Simulation summary

Cu (111), bare, MoO2Cl2 adsorbed, 0.88 nm² periodic slab model / r2SCAN+rVV10 / molecular adsorption energy (negative if bound) -1.45 eV
a-SiO2 slab with 4.1 surface OH per nm², tetrakis(dimethylamido)hafnium adsorbed on a full inhibitor layer of trimethoxy(propyl)silane (bound by Si(nPr)(OMe)3 + H* → SiC5H13O2* + CH4O; 2.8 per nm²), 1.45 nm² periodic slab model / rev-vdW-DF2//r2SCAN+rVV10 (remark: not checked against measurements; one patch of a glass that a learned potential made; the slab has a lower form) / molecular adsorption energy (negative if bound) -0.63 eV